Within HSE06, Cr2TiO5 (space group C2/c) is found to have a theoretical least direct gap of 3.30 eV, a density of 4.77 g/cm³ and an energy above competing phases of 61 meV/atom.
orthorhombic Ge2Te2S (space group Fdd2) was studied in HSE06, where its theoretical least direct gap equals 2.27 eV.
monoclinic SrAuO2 (space group C2/m) was studied in HSE06, where its theoretical least direct gap equals 2.94 eV and its theoretical band gap with spin-orbit coupling equals 2.82 eV.
Within r²SCAN, orthorhombic Tl2Ni3S4 (space group Fmmm) is found to have a theoretical least direct gap of 0.72 eV.